Computed values

* the aqueous cleavage of the Si-N bond of Si(NH2)2-NH in the ring Si(NH2)2NH(SiH2NH) (a cluster model of silicon nitride) by H3PO4, 3 further explicit waters, etchant at 1 mol/L, associative path: ωB97M-V/SMD//B3LYP-D4 (remark: this method missed its lab check; ωB97M-V's Si-N barriers are far below those from measured etch rates) ΔG‡(25 °C, largest rise from reactants or any earlier minimum) 11.4 kJ/mol, log10 of the reaction rate per bond in 1/s from the Eyring equation at 25 °C with 1 M etchant 10.8
* Si-N cleavage reaction in silicon nitride wet etching by aqueous HF2⁻ (model cluster Si(NH2)F2-NHSiH3), explicit solvation by 3 further H2O, 1 mol dm⁻³ etchant, by an associative mechanism: LC-ωPBE-D3(BJ)/SMD//B3LYP-D4 (remark: this method missed its lab check; ωB97M-V's Si-N barriers are far below those from measured etch rates) ΔG‡(25 °C, largest rise from reactants or any earlier minimum) 38.5 kJ/mol, log10 of the reaction rate per bond in 1/s from the Eyring equation at 25 °C with 1 M etchant 6.1
* the aqueous cleavage of the Ge-S bond of Ge(OH)3-SGeH3 (a cluster model of sulfur-passivated germanium) by water, 3 further explicit waters, in pure water, an alternative to the lowest path found, associative path: PBE0-D3(BJ)/SMD//B3LYP-D4 (remark: this method missed its lab check) ΔG‡(25 °C, largest rise from reactants or any earlier minimum) 82.3 kJ/mol
* cleavage of the Si–N bond of the silicon nitride cluster model Si(NH2)(OH)2-N(SiH3)2 by HF in aqueous solution, explicit solvation by 3 further H2O, 1 mol dm⁻³ etchant, associative mechanism as an alternative to the lowest route found: ωB97M-V/C-PCM//B3LYP-D4 (remark: this method missed its lab check; ωB97M-V's Si-N barriers are far below those from measured etch rates) ΔG‡(25 °C, largest rise from reactants or any earlier minimum) 77.2 kJ/mol
* hydrolytic cleavage of the Ge–O bond in a Ge(OH)3-OSi(OH)3 cluster representing the oxide of SiGe in water, associative mechanism in pure water, 3 extra explicit H2O, alternative to the lowest-energy path found: ωB97M-V/SMD//B3LYP-D4 (remark: this method missed its lab check) ΔG‡(25 °C, largest rise from reactants or any earlier minimum) 50.1 kJ/mol
* Si–Si bond scission by HF2⁻ in water for the silicon model cluster Si(SiH3)2F–SiH3, explicit solvation by 3 further H2O, 1 mol dm⁻³ etchant, associative mechanism as an alternative to the lowest route found: r2SCAN-D4/SMD//B3LYP-D4 (remark: this method missed its lab check; rough, as a constrained structure stands in for a saddle) ΔG‡(25 °C, largest rise from reactants or any earlier minimum) 80.5 kJ/mol
* aqueous cleavage of the Si-O bond of Si(OH)2-O in the ring Si(OH)2O(Si(OH)2O)3 (a cluster model of SiO2) by acid hydrolysis with H3O⁺, explicit solvation by 3 further H2O, 1 mol dm⁻³ etchant, by an associative mechanism: ωB97M-V/SMD//B3LYP-D4 (remark: this method missed its lab check; probably too high, as the hydronium must stay beside the bond) ΔG‡(25 °C, largest rise from reactants or any earlier minimum) 83.0 kJ/mol, log10 of the reaction rate per bond in 1/s from the Eyring equation at 25 °C with 1 M etchant -1.7, log_10 of the per-bond second-order Eyring rate constant (M⁻¹ s⁻¹) at 25 °C in the dilute limit -1.7
* B-O hydrolysis step in the dissolution of borosilicate glass by liquid water (cluster model B(OH)F-OSi(OH)3), microsolvated by 3 additional waters, in pure water, associative channel: PBE0-D3(BJ)/SMD//B3LYP-D4 (remark: this method missed its lab check) ΔG‡(25 °C, largest rise from reactants or any earlier minimum) 31.4 kJ/mol, log10(k_Eyring/s⁻¹) per bond at 25 °C in pure water 7.3
* aqueous-phase oxidation of SiH(OH)2-GeH3 (a model cluster for SiGe) with H2O2 at the Si-Ge bond, microsolvated by 3 additional H2O, etchant at 1 M, multistep oxidative route, not the lowest identified: ωB97M-V/SMD//B3LYP-D4 (remark: this method missed its lab check; ωB97M-V's barriers for Ge and SiGe are far above those from measured etch rates) ΔG‡(25 °C, largest rise from reactants or any earlier minimum) 118.0 kJ/mol
* aqueous cleavage of the B-N bond of B(OH)2-NHB(NH2)2 (a cluster model of boron nitride) by acid hydrolysis with H3O⁺, explicit solvation by 3 further H2O, 1 mol dm⁻³ etchant, by an associative mechanism: PBE0-D3(BJ)/SMD//B3LYP-D4 (remark: this method missed its lab check) ΔG‡(25 °C, largest rise from reactants or any earlier minimum) 50.9 kJ/mol, log10 of the reaction rate per bond in 1/s from the Eyring equation at 25 °C with 1 M etchant 3.9
* wet-etch step in which HF and H3O⁺ in water jointly break the Ge-Si bond of the SiGe cluster model Ge(SiH3)(OH)2-SiH3, 3 extra explicit H2O, [preassociated etchant] = 1 M, associative mechanism: PBE0-D3(BJ)/SMD//B3LYP-D4 (remark: this method missed its lab check; ωB97M-V's barriers for Ge and SiGe are far above those from measured etch rates) ΔG‡(25 °C, largest rise from reactants or any earlier minimum) 158.2 kJ/mol, decadic logarithm of the Eyring–Polanyi rate per bond in s⁻¹ at 25 °C with the pre-formed etchant complex at 1 mol dm⁻³ -14.9
* the aqueous oxidation of the Ge-Ge bond of GeH(GeH3)(SiH3)-GeH3 (a cluster model of SiGe) by H2O2, 3 further explicit waters, etchant at 1 mol/L, one-step oxidation: PBE0-D3(BJ)/SMD//B3LYP-D4 (remark: this method missed its lab check; B3LYP-D4 and ωB97M-V disagree, so the saddle may be misplaced; ωB97M-V's barriers for Ge and SiGe are far above those from measured etch rates) ΔG‡(25 °C, largest rise from reactants or any earlier minimum) 157.0 kJ/mol, log10 of the reaction rate per bond in 1/s from the Eyring equation at 25 °C with 1 M etchant -14.7
* Si-N cleavage reaction in silicon nitride wet etching by aqueous OH⁻ (model cluster Si(OH)3-N(SiH3)2), explicit solvation by 3 further H2O, 1 mol dm⁻³ etchant, associative mechanism as an alternative to the lowest route found: ωB97M-V/SMD//B3LYP-D4 (remark: this method missed its lab check; ωB97M-V's Si-N barriers are far below those from measured etch rates) ΔG‡(25 °C, largest rise from reactants or any earlier minimum) 79.9 kJ/mol
* aqueous cleavage of the Si-O bond of Si(C2H5)(OH)2-OSiH3 (a cluster model of a low-k film or a silane's monolayer) by F⁻, explicit solvation by 3 further H2O, 1 mol dm⁻³ etchant, by an associative mechanism: r2SCAN-D4/SMD//B3LYP-D4 (remark: this method missed its lab check) ΔG‡(25 °C, largest rise from reactants or any earlier minimum) 61.4 kJ/mol, log10 of the reaction rate per bond in 1/s from the Eyring equation at 25 °C with 1 M etchant 2.0
* Si–O bond cleavage in SiF3-OSi(OH)3 (a cluster model of SiO2) by aqueous F⁻ in the presence of NH4⁺, 3 extra explicit H2O, [preassociated etchant] = 1 M, associative mechanism: ωB97M-V/SMD//B3LYP-D4 (remark: this method missed its lab check) ΔG‡(25 °C, largest rise from reactants or any earlier minimum) 39.2 kJ/mol, decadic logarithm of the Eyring–Polanyi rate per bond in s⁻¹ at 25 °C with the pre-formed etchant complex at 1 mol dm⁻³ 5.9
* H3PO4-induced Ga–O cleavage of Ga(OH)2(H2O)–OSn(OH)3 in the aqueous phase (cluster representing an oxide of In, Ga, Zn or Sn, such as IGZO or ITO), plus 3 explicit H2O, etchant conc. 1 M, route beginning with attachment of the incoming group to the metal: LC-ωPBE-D3(BJ)/SMD//B3LYP-D4 (remark: this method missed its lab check; rough, as its top isn't a saddle; the metal has fewer neighbors than in many solids, so may react far more easily than its film; the metal may hold too few waters; ωB97M-V's barriers on metals are below measured ones; forms with a further bridge, which can be much lower, were left out) ΔG‡(25 °C, largest rise from reactants or any earlier minimum) 35.5 kJ/mol, log10 of the reaction rate per bond in 1/s from the Eyring equation at 25 °C with 1 M etchant 6.6
* Ge–O bond breaking by NH3(aq) in the oxide of SiGe modeled as a Ge(OH)3-OSiH3 cluster, explicit solvation by 3 further H2O, 1 mol dm⁻³ etchant, by an associative mechanism: ωB97M-V/SMD//B3LYP-D4 (remark: this method missed its lab check) ΔG‡(25 °C, largest rise from reactants or any earlier minimum) 66.0 kJ/mol, log10 of the reaction rate per bond in 1/s from the Eyring equation at 25 °C with 1 M etchant 1.2, log_10 of the per-bond second-order Eyring rate constant (M⁻¹ s⁻¹) at 25 °C in the dilute limit 1.2
* the aqueous cleavage of the Si-N bond of Si(NH2)2F-NHSiH3 (a cluster model of silicon nitride) by acid hydrolysis with H3O⁺, no further explicit waters, etchant at 1 mol/L, an alternative to the lowest path found, associative path: DLPNO-CCSD(T)/CBS//B3LYP-D4 plus ωB97M-V/SMD solvation (remark: this method missed its lab check; with so few waters the separated reactants lie too high, so the etchant seems too reactive; ωB97M-V's Si-N barriers are far below those from measured etch rates) ΔG‡(25 °C, largest rise from reactants or any earlier minimum) 147.5 kJ/mol
* breaking of the Si-O bond by H2O attack on Si(CH3)3-OSiH3 (a molecular model of low-k organosilicate) in aqueous media, 3 additional explicit water molecules, pure water, direct pathway without an adduct: DLPNO-CCSD(T)/CBS//B3LYP-D4 plus ωB97M-V/SMD solvation (remark: this method missed its lab check) ΔG‡(25 °C, largest rise from reactants or any earlier minimum) 163.6 kJ/mol, log10(k_Eyring/s⁻¹) per bond at 25 °C in pure water -15.9
* HF-promoted aqueous hydrolysis of SiCl2(OH)-Cl at the Si-Cl bond, explicit solvation by 3 further H2O, 1 mol dm⁻³ etchant, by an associative mechanism: ωB97M-V/SMD//B3LYP-D4 (remark: this method missed its lab check) Gibbs free energy of activation ΔG‡ at 25 °C for the greatest climb from the reactants or any previously reached minimum (whether or not on the path) 55.4 kJ/mol, log10 of the reaction rate per bond in 1/s from the Eyring equation at 25 °C with 1 M etchant 3.1, log_10 of the per-bond second-order Eyring rate constant (M⁻¹ s⁻¹) at 25 °C in the dilute limit 4.4
* aqueous-phase Ti–N bond scission by Cl⁻ in the model cluster Ti(OH)3-NHTi(OH)3 for the oxidised surface of titanium nitride, plus 3 explicit H2O, etchant conc. 1 M, route beginning with attachment of the incoming group to the metal: r2SCAN-D4/SMD//B3LYP-D4 (remark: this method missed its lab check; a lower path may exist; the metal has fewer neighbors than in many solids, so may react far more easily than its film; the metal may hold too few waters; ωB97M-V's barriers on metals are below measured ones; forms with a further bridge, which can be much lower, were left out) ΔG‡(25 °C, largest rise from reactants or any earlier minimum) 94.2 kJ/mol, log10 of the reaction rate per bond in 1/s from the Eyring equation at 25 °C with 1 M etchant -3.7
* aqueous-phase oxidation of InCl2(H2O)-PH2 (a model cluster for InP) with H2O2 at the In-P bond, 3 additional explicit water molecules, 1 M etchant, stepwise oxidation: ωB97M-V/SMD//B3LYP-D4 (remark: this method missed its lab check; probably too high, as this functional overestimates saddles with a long O-O bond; the metal has fewer neighbors than in many solids, so may react far more easily than its film; the metal may hold too few waters; ωB97M-V's barriers on metals are below measured ones) ΔG‡(25 °C, largest rise from reactants or any earlier minimum) 110.9 kJ/mol, log10 of the reaction rate per bond in 1/s from the Eyring equation at 25 °C with 1 M etchant -6.6
* the aqueous cleavage of the Hf-N bond of Hf(OH)3-NHHf(OH)3 (a cluster model of the oxidised surface of a nitride of Hf) by F⁻, 3 further explicit waters, etchant at 1 mol/L, a path on which the metal first binds the new group: PBE0-D3(BJ)/SMD//B3LYP-D4 (remark: this method missed its lab check; the metal has fewer neighbors than in many solids, so may react far more easily than its film; the metal may hold too few waters; ωB97M-V's barriers on metals are below measured ones; forms with a further bridge, which can be much lower, were left out) ΔG‡(25 °C, largest rise from reactants or any earlier minimum) 74.7 kJ/mol, log10 of the reaction rate per bond in 1/s from the Eyring equation at 25 °C with 1 M etchant -0.3
* cleavage of the Si–N bond of the silicon nitride cluster model SiH(OH)2-NHSiH3 by HF in aqueous solution, explicit solvation by 3 further H2O, 1 mol dm⁻³ etchant, by an associative mechanism: PBE0-D3(BJ)/SMD//B3LYP-D4 (remark: this method missed its lab check; ωB97M-V's Si-N barriers are far below those from measured etch rates) ΔG‡(25 °C, largest rise from reactants or any earlier minimum) 52.8 kJ/mol, log10 of the reaction rate per bond in 1/s from the Eyring equation at 25 °C with 1 M etchant 3.5
* aqueous oxidation of the Si-B bond of Si(OH)3-BH3⁻ (a cluster model of boron-doped silicon) by peracetic acid, one-step oxidation, [etchant] = 1 M, 3 extra explicit H2O: PBE0-D3(BJ)/SMD//B3LYP-D4 (remark: this method missed its lab check) ΔG‡(25 °C, largest rise from reactants or any earlier minimum) 87.9 kJ/mol, log10 of the reaction rate per bond in 1/s from the Eyring equation at 25 °C with 1 M etchant -2.6
* aqueous oxidation of the Si-As bond of Si(OH)3-AsH2 (a cluster model of arsenic-doped silicon) by peracetic acid, 3 additional explicit water molecules, 1 M etchant, stepwise oxidation: LC-ωPBE-D3(BJ)/SMD//B3LYP-D4 (remark: this method missed its lab check; B3LYP-D4 and ωB97M-V disagree, so the saddle may be misplaced) ΔG‡(25 °C, largest rise from reactants or any earlier minimum) 104.2 kJ/mol, log10 of the reaction rate per bond in 1/s from the Eyring equation at 25 °C with 1 M etchant -5.5
* aqueous cleavage of the Si-N bond of SiF-NH at a corner of the cage Si4(NH)6, whose other corners bear H (a cluster model of silicon nitride) by acid hydrolysis with H3O⁺, explicit solvation by 3 further H2O, 1 mol dm⁻³ etchant, by an associative mechanism: ωB97M-V/SMD//B3LYP-D4 (remark: this method missed its lab check; ωB97M-V's Si-N barriers are far below those from measured etch rates) ΔG‡(25 °C, largest rise from reactants or any earlier minimum) 13.0 kJ/mol, log10 of the reaction rate per bond in 1/s from the Eyring equation at 25 °C with 1 M etchant 10.5
* Si–Si bond scission in Si(GeH3)(SiH3)(OH)-SiH3 (SiGe cluster model) by aqueous F⁻, explicit solvation by 3 further H2O, 1 mol dm⁻³ etchant, by an associative mechanism: r2SCAN-D4/SMD//B3LYP-D4 (remark: this method missed its lab check) ΔG‡(25 °C, largest rise from reactants or any earlier minimum) 69.3 kJ/mol, log10 of the reaction rate per bond in 1/s from the Eyring equation at 25 °C with 1 M etchant 0.7
* the aqueous cleavage of the Si-O bond of SiF3-OSi(NH2)3 (a cluster model of silicon oxynitride) by HF2⁻, 3 further explicit waters, etchant at 1 mol/L, associative path: PBE0-D3(BJ)/SMD//B3LYP-D4 (remark: this method missed its lab check) ΔG‡(25 °C, largest rise from reactants or any earlier minimum) 52.6 kJ/mol, log10 of the reaction rate per bond in 1/s from the Eyring equation at 25 °C with 1 M etchant 3.6
* Si-N cleavage reaction in silicon nitride wet etching by aqueous HF2⁻ (model cluster SiF3-NHSiH3), explicit solvation by 3 further H2O, 1 mol dm⁻³ etchant, by an associative mechanism: PBE0-D3(BJ)/SMD//B3LYP-D4 (remark: this method missed its lab check; ωB97M-V's Si-N barriers are far below those from measured etch rates) Gibbs free energy of activation ΔG‡ at 25 °C for the greatest climb from the reactants or any previously reached minimum (whether or not on the path) 26.5 kJ/mol, log10 of the reaction rate per bond in 1/s from the Eyring equation at 25 °C with 1 M etchant 8.2
* the aqueous cleavage of the Si-O bond of Si(OSiH3)(CH3)2-OSiH3 (a cluster model of a low-k organosilicate) by water (helped by H3PO4), 3 further explicit waters, etchant at 1 mol/L, an alternative to the lowest path found, associative path: ωB97M-V/C-PCM//B3LYP-D4 (remark: this method missed its lab check) ΔG‡(25 °C, largest rise from reactants or any earlier minimum) 121.6 kJ/mol
* aqueous cleavage of the Si-Si bond of SiH2(OH)-SiH2BH3⁻ (a cluster model of boron-doped silicon) by OH⁻, explicit solvation by 3 further H2O, 1 mol dm⁻³ etchant, associative mechanism as an alternative to the lowest route found: r2SCAN-D4/SMD//B3LYP-D4 (remark: this method missed its lab check; continuum solvation is poor at so high a charge) ΔG‡(25 °C, largest rise from reactants or any earlier minimum) 94.7 kJ/mol